Calculated properties

crystal  case  method  remark  Te 3d BE shift vs. pristine crystal [eV]  initial-state Te 3d binding-energy shift with respect to the pristine crystal [eV]  final-state relaxation contribution to the Te 3d BE shift from the perfect-lattice value [eV]
zinc blende cadmium telluride  v_Cd–H_i pair, charge -1, atom: Te with 1 H at 1.67 Å and 3 Cd at 2.91 Å, 1.7 Å from the defect  r²SCAN ΔSCF  such values missed their lab check, which had only other elements  0.69  0.38  0.31